1. Sc2RhGa8 in P4/mmm: HISS DOS near EF (about ±0.4 eV) 0.255 states/eV per atom
2. tetragonal Cu2ScMg in P4/mmm, #123: r2SCAN DOS near EF (about ±0.4 eV) 0.493 states/eV per atom
3. tetragonal In5PdCa in P4/mmm, #123: r2SCAN lattice constant a 4.704 angstrom, lattice parameter c 7.527 angstrom
4. monoclinic ZnNi8Ir2 in C2/m, #12, (001) surface plane, film 10.9 angstroms in thickness: HSE06 net spin moment 0.75 μB per atom